Computed values

A Ga atom (bonded to 5 O; to 4 O without the defect; 3.25 Å from the defect) at an O vacancy with one H 4.0 Å away (charge -1; as H on metal; the missing O was bonded to 2 In and 2 Zn; the metals nearest to the vacant site are In at 1.3 Å, In at 1.7 Å, In at 2.8 Å, Zn at 3.8 Å and Ga at 3.8 Å) in amorphous oxide with a metal composition of In:Ga:Zn = 3:1:2 was studied in HSE06 on r2SCAN geometries (remark: such values missed their lab check; a learned potential made the glass; metals trap two of the electrons, and in HSE06 such forms are almost never as stable as charge +1), where its quadrupole coupling C_Q of ⁷¹Ga equals -16.2 MHz.

CO2 adsorbed on monolayer WS2 (freestanding) (coverage 0.72 per nm², intact) was studied in RPBE-D3//r2SCAN+rVV10 (remark: not checked against measurements), where its adsorption energy (negative if bound) equals -0.18 eV.

N on O's site in amorphous In-Zn oxide (In:Zn = 1:5) (at an O site originally bonded to Zn at 2.08 Å, Zn at 2.08 Å, In at 2.20 Å, In at 2.31 Å) was studied in HSE06 (remark: a learned potential made the glass; not checked against measurements, and a related check on crystals missed; the RPA puts such levels lower in energy; one site in one model; includes a lasting rearrangement of the glass), where its transition level below conduction band (+1/-1) equals 0.61 eV.

The substitutional Ni-P pair (both on Cu sites) in Cu (Fm-3m, No. 225) (108-site supercell) was studied in RPBE on rescaled r2SCAN geometries (remark: not checked against measurements; may not be converged with the k-mesh; only an order of magnitude, with no vibrational entropy), where its log10 of the equilibrium pairing constant (the pairs' concentration over the product of the lone atoms', all per host atom, in dilute solution at 100 °C) equals 2.9 and its log10 of the equilibrium pairing constant (the pairs' concentration over the product of the lone atoms', all per host atom, in dilute solution at 400 °C) equals 2.2.

Substitutional tin on the gallium site neighboring substitutional calcium on the gallium site in wurtzite GaN (charge +1, spin 1/2, about C1 symmetry, nucleus: Ga with 4 N at 1.92 to 1.95 Å, 1.95 Å from the atom with the most spin) was studied in r2SCAN on HSE06 geometries (remark: the isotropic part lacks core polarization; in a test radical the isotropic part was over 25% off the all-electron value), where its isotropic ⁶⁹Ga hyperfine coupling a equals -90.4 MHz and its axial ⁶⁹Ga hyperfine coupling b (A∥ = a + 2b) equals 2.05 MHz.

SiH2I adsorbed on Ni/Si-terminated NiSi(111) precovered with 7.8 Ni per nm² (1.16 nm² cell) was studied in rev-vdW-DF2 (remark: this method missed its lab check on clean surfaces; a bond is so stretched that an adsorbate may be little more than its pieces), where its formation energy (against SiH4(g), HI(g) and H2(g)) equals -3.22 eV and its change in adsorption energy from the clean surface (positive if weaker) equals -1.39 eV.

The recoil ejection of SiCl from the surface of 2×1 reconstructed Si0.5Ge0.5(100) surface, each dimer atom bearing one H, with Cl substituted for H at a density of 1.6 per square nanometre (kick along the outward normal to the group SiCl as a whole, which has 3 Si-Ge bonds to the surface and whose Si lies 1.94 Å below the highest atom, 1.22 nm² cell at 0 K, one trajectory after a recoil of 8.05 eV) was studied in r2SCAN molecular dynamics, where its gain in potential energy (at 128.97 fs) equals 6.37 eV and its gain in potential energy (at 166.37 fs) equals 6.50 eV.

Within r2SCAN+rVV10//rev-vdW-DF2, the dissociation of adsorbed IrF6 into adsorbed IrF5 and adsorbed F on the Si-terminated (011) surface of IrSi (b < a < c setting) precovered with 7.6 I per nm² (1.57 nm² cell) (remark: the same calculation in rev-vdW-DF2 missed its lab check on clean surfaces' barriers; the layer rearranges into a higher form than its reference, and a lower one may exist; the clean surface's value is doubtful) is found to have an energy of the transition state less that on the clean surface, both relative to the gas of 2.02 eV.

Zn_Hf defect near the interface between amorphous HfO2 and the amorphous InGa3Zn2O8 beneath it (0.1 Å into the amorphous InGa3Zn2O8 from interface 1, at a site bonded to 6 O) was studied in HSE06 (remark: one site in one model), where its net spin moment (charge state +2) equals 0.00 μB, its length of the Zn atom's shortest bond, to O (charge state +2) equals 1.957 Å and its intrinsic atomic orbital (IAO) charge of the Zn atom (charge state +2) equals 1.50 e.

Ni(CO)2 adsorbed on Si-terminated NiSi2(111) precovered with 15.6 Ni per nm² (1.15 nm² cell) was studied in rev-vdW-DF2, where its shortest bond from adsorbate Ni to surface Ni equals 2.35 Å, its shortest bond from adsorbate Ni to surface Si equals 2.51 Å, its shortest bond from adsorbate C to surface Ni equals 1.98 Å, its Ni-C bond length within the adsorbate equals 1.84 Å and its C-O bond length within the adsorbate equals 1.17 Å.

Within r2SCAN+rVV10, a C atom (bonded to 3 H and Al; C-Al 1.98 Å) of intact adsorbed AlMe3 on clean m-HfO2(001) (coverage 0.95 per nm²) (remark: the surface is metastable, as it has a lower form; at best metastable, as a reacted form is lower) is found to have a shortest bond length C-H of 1.09 Å, a longest bond length C-H of 1.10 Å and a height above the adsorbate-free surface's top heavy atom of 2.0 Å.

Be-doped wurtzite ZnO with Be on 25% of cation sites ((0001) film at -2% biaxial strain, one quasi-random Zn36Be12O48 cell, uniform polarization reversal through the layered hexagonal structure) was studied in r2SCAN+rVV10 (remark: this method missed its lab check; real films switch at far lower fields), where its intrinsic coercive field from the path's steepest slope (forward) equals 39.8 MV/cm and its intrinsic coercive field from the path's steepest slope (backward) equals 42.8 MV/cm.

Within r2SCAN-D4//rev-vdW-DF2, solid Fe2(acac)3(hfac)2 (molecular crystal, space group P-1, 2 formula units per primitive cell, an ordered model of a disordered crystal) (remark: the same calculation in rev-vdW-DF2 missed its lab check on differences between like compounds) is found to have a static sublimation energy (no vibrations) of 155.7 kJ/mol, a sublimation enthalpy at 298 K (estimated as the static energy minus 2RT) of 150.8 kJ/mol and a D4 dispersion part of the static sublimation energy of 102.2 kJ/mol.

Within PBEsol on HSE06 geometries, substitutional tin on the silicon site neighboring substitutional hafnium on the silicon site in alpha-quartz SiO2 (charge +1, spin 1/2, about C1 symmetry, nucleus: Sn with 4 O at 1.90 to 2.01 Å, part of the defect, 2.01 Å from the atom with the most spin) is found to have a net spin on the atom (in its Voronoi cell) of -0.008 electrons.

The etch step (*Si)2(*SiCl)SiCl + Cl(g) → (*Si)2SiCl2 + *SiCl• (Cl• breaking the Si-Si dimer bond; biaxially strained by -2%) on dimer-reconstructed Si(100)-(2×1) surface with each dimer atom capped by one Cl (1.14 nm² cell) was studied in r2SCAN+rVV10 (remark: the saddle may be that of another motion; without the halogen atom's spin-orbit coupling), where its zero-point correction to the transition-state energy (relative to the separated reactants) equals 0.01 eV.

the deposition of ZrSi2(s) from ZrI4(g) and 4 SiH2Cl2(g), releasing 2 SiI2(g) and 8 HCl(g) was studied in r2SCAN+rVV10//rev-vdW-DF2 (remark: this method missed its lab check, putting depositions too far uphill), where its electronic reaction energy equals 10.06 eV, its reaction free energy with each gas at 1 bar (200 °C) equals 6.76 eV, its reaction free energy with each gas at 1 bar (300 °C) equals 6.12 eV and its reaction free energy with each gas at 1 bar (400 °C) equals 5.47 eV.

Within r2SCAN on HSE06 geometries, substitutional titanium on the aluminum site neighboring substitutional germanium on the aluminum site in 2H-AlN (charge +1, spin 1/2, about Cs symmetry, nucleus: Al with 4 N at 1.85 to 1.94 Å, 3.19 Å from the atom with the most spin, mean of 2 alike) (remark: the isotropic part lacks core polarization) is found to have an isotropic ²⁷Al hyperfine coupling a of 5.98 MHz and an axial ²⁷Al hyperfine coupling b (A∥ = a + 2b) of 0.60 MHz.

Within r2SCAN+rVV10, the reaction Al-O + CH3OH → Al-OCH3 + H-O of one molecule with one Al-O bond in vitreous LaAlO3 (at one 1.78 Å bond picked for a low transition state and for a low product, with the attacked Al bonded to 4 O, and the leaving O to 3 Al and 1 La at angles of 91°, 92° and 175° to the bond, with the molecule beside it, before it reacts) (remark: a learned potential made the glass) is found to have a Bader charge of the attacked Al of 2.49 e, a Bader charge of the leaving O of -1.64 e, a Bader charge of the molecule's O of -1.28 e and a Bader charge of the transferred H of 0.65 e.

Within optB86b-vdW on r2SCAN geometries, vacancy-assisted iridium migration in Ru (P63/mmc, No. 194) (on Ru's site, paired with a vacancy of Ru) (remark: the same calculation in r2SCAN missed its lab check on differences between solutes) is found to have an activation energy of diffusion with equilibrium vacancies of 5.33 eV and an activation energy of diffusion at a fixed vacancy concentration of 2.40 eV.

Be migration by the vacancy mechanism in OsAl (Pm-3m) (on Al's site, paired with a vacancy of Al) was studied in r2SCAN, where its Bader charge of Be (at the transition state) equals 1.58 e, its magnetic moment of Be (at the transition state) equals 0 μB, its relaxation volume (at the transition state) equals -2.8 Å³, its shortest Be-Os distance (at the transition state) equals 2.43 Å and its shortest Be-Al distance (at the transition state) equals 2.78 Å.

Within r2SCAN+rVV10//rev-vdW-DF2, solid Ho(O2CtBu)3 (chain structure, space group P63/m, an ordered model of a disordered crystal) (remark: the same calculation in rev-vdW-DF2 missed its lab check on differences between like compounds; melting and decomposition are ignored; the volume may be wrong, to judge by measurements; a very soft mode may overstate the entropy and pressure) is found to have a log10 of the vapor pressure in Pa (25 °C) of -26.1, a log10 of the vapor pressure in Pa (375 °C) of -0.9, a log10 of the vapor pressure in Pa (425 °C) of 0.6, a log10 of the vapor pressure in Pa (475 °C) of 1.9 and a sublimation temperature at a vapor pressure of 1 Torr of 756 K.

Within harmonic transition-state theory on rev-vdW-DF2, the reaction Rh(EtCp)(chd)* + H* → Rh(chd)* + EtCpH* on Rh(211) (EtCpH: 1-ethylcyclopentadiene, chd: 1,3-cyclohexadiene) (remark: this method missed its lab check on barriers; the path may rise further; only an estimate, as no saddle converged) is found to have a log10 of the backward rate constant in s⁻¹ (300 °C, per site at unit coverages) of -21.8.

The band of the O-H stretch of OH bonded to two Zn (one mode per cell) at the reacting site before the step O-H* + HfCl4 → O-HfCl3* + HCl on amorphous InGaZnO4 with 6.9 OH per nm² (1.2 nm² cell) was studied in r2SCAN+rVV10 (remark: not checked against measurements; one small patch, and a learned potential made the glass), where its infrared intensity (per cell, field normal to the surface) equals 14 km/mol.

Within r2SCAN with HSE06 band edges, interstitial Ni in HfSiO4 (I41/amd) (in the growth that favours it most, with chemical potentials relative to the elements of 0 eV for Ni) (remark: a lower state may be missing; not checked against measurements) is found to have a formation energy with Fermi level in mid gap of 3.53 eV.

Within HSE06, Ti on Si's site next to interstitial C in 4H-SiC (P63mc) (4H polytype, charge +1, spin 1/2, on the quasi-cubic site of Si, about Cs symmetry, nucleus: C with 1 C at 1.29 Å, 2 Si at 1.89 Å and 1 Ti at 2.31 Å, with the most spin) (remark: this charge is never the stable one) is found to have an isotropic ¹³C hyperfine coupling a of 31.7 MHz, an axial ¹³C hyperfine coupling b (A∥ = a + 2b) of 27.9 MHz, a net spin on the atom (in its Voronoi cell) of 0.299 electrons, a net s spin on the atom (in its PAW sphere) of 0.009 electrons and a net p spin on the atom (in its PAW sphere) of 0.148 electrons.

[Co(H3SiO4)(OH)(H2O)4]⁺ dissolved in water (octahedral, singlet, ligand bound by 1 O, protonated at O ×3; ligand, in any protonation state: silicate) was studied in ωB97M-V/SMD//B3LYP-D4 with no outer waters, where its intrinsic atomic orbital charge on Co equals 1.48 e, its intrinsic atomic orbital charge on the H3SiO4 ligand equals -0.65 e, its mean intrinsic atomic orbital charge per water ligand equals 0.17 e, its intrinsic atomic orbital charge on the hydroxide ligand equals -0.51 e and its intrinsic atomic orbital charge on the most positive H equals 0.444 e.

Within DD-PBE0 on HSE06 geometries, substitutional phosphorus on the oxygen site in bixbyite In2O3 (Ia-3, No. 206) (charge +2, spin 1/2, about C1 symmetry, nucleus: In with 5 O at 2.09 to 2.22 Å and 1 P at 2.64 Å, 2.64 Å from the atom with the most spin) (remark: this charge is never the stable one) is found to have a quadrupole coupling eQVzz/h of ¹¹⁵In of 132 MHz and a net spin on the atom (in its Voronoi cell) of 0.029 electrons.

ruthenocene on a clean silver (111) surface (coverage 0.87 per nm², intact) was studied in r2SCAN+rVV10, where its shortest nonbonded distance from adsorbate C to surface Ag equals 2.96 Å.

Within LAK on r2SCAN geometries, a Zn atom (bonded to 4 O; 2.40 Å from the defect) at interstitial H (charge +1; as a hydroxyl; nearest metals Zn at 2.4 Å, Zn at 2.5 Å, Zn at 2.5 Å, Zn at 2.6 Å and Zn at 2.8 Å) in amorphous gallium-zinc oxide (1:5 Ga:Zn) (remark: such values missed their lab check; a learned potential made the glass; includes a lasting rearrangement of the glass) is found to have a quadrupole coupling C_Q of ⁶⁷Zn of 28.9 MHz.

Mg migration by the vacancy mechanism in HfN (Fm-3m) (on Hf's site, paired with a vacancy of Hf) was studied in r2SCAN (remark: not checked against measurements), where its solute-vacancy binding energy (positive if they attract) equals 0.02 eV.

Within DD-PBE0 on HSE06 geometries, the hydrogen interstitial neighboring substitutional silicon on the aluminum site in theta-Al2O3 (charge +1, spin 1/2, on the Al site with 4 O at a mean 1.77 Å, about C1 symmetry, nucleus: O with 1 H at 1.41 Å and 3 Al at 1.80 to 1.94 Å, 1.41 Å from the atom with the most spin) (remark: this charge is never the stable one) is found to have an isotropic ¹⁷O hyperfine coupling a of -155 MHz, an axial ¹⁷O hyperfine coupling b (A∥ = a + 2b) of -33.0 MHz and a net spin on the atom (in its Voronoi cell) of 0.201 electrons.

one adsorbed N atom on an Al(100) substrate was studied in transition-state theory on RPBE with r2SCAN+rVV10's prefactor (remark: the same calculation in r2SCAN+rVV10 missed its lab check on barriers), where its rate per path of hopping in the easiest direction (25 °C) equals 140000 s⁻¹, its rate per path of hopping in the easiest direction (100 °C) equals 5.6e+06 s⁻¹, its rate per path of hopping in the easiest direction (250 °C) equals 3.9e+08 s⁻¹ and its rate per path of hopping in the easiest direction (400 °C) equals 4.2e+09 s⁻¹.